Calculated properties

PBE+D3(BJ) gives ordered VW0.5Mo0.5S4 (space group Pmm2) a formation energy of -0.97 eV/atom.
RPBE predicts that titanium monoarsenide (space group P63/mmc) (remark: doubtful: it includes the strain energy of another functional's geometry) has a formation energy of -0.87 eV/atom.
PW91 gives ZrTi2MoSi8 (space group C222) (remark: doubtful: it includes the strain energy of another functional's geometry) a formation energy of -0.49 eV/atom.
r2SCAN gives MgTiS3 (space group Cm) a formation energy of -1.46 eV/atom.
PBEsol predicts that dicobalt arsenide (space group P4/nmm) has a formation energy of -0.15 eV/atom. As measured, Co2As (phase not stated) has a formation enthalpy of -13.5 kcal/mol (298 K).
optB88-vdW predicts that LaTiNO2 (space group I212121) (remark: doubtful: it includes the strain energy of another functional's geometry) has a formation energy of -3.03 eV/atom.
LDA predicts that Ca2MgPdHg (space group Imm2) (remark: doubtful: it includes the strain energy of another functional's geometry) has a formation energy of -0.57 eV/atom.
PBE predicts that gallium monophosphide has a formation energy of -0.42 eV/atom. Experimentally, it has a formation enthalpy of -102 kJ/mol (cubic).
PET-OMat-S (machine-learned potential) gives GeBi3SbSe7 (space group P3m1) (remark: doubtful: it includes the strain energy of another functional's geometry) a formation energy of -0.32 eV/atom.
r2SCAN gives ordered In0.5Ga0.5P0.5As0.5 (space group R3m) a formation energy of -0.42 eV/atom.
PET-OMAD-S (machine-learned potential) predicts that HfSi7C8 (space group P3m1) has a formation energy of -0.18 eV/atom.
PBE+U gives La3Ni5SiO14 (space group P3) a formation energy of -2.18 eV/atom.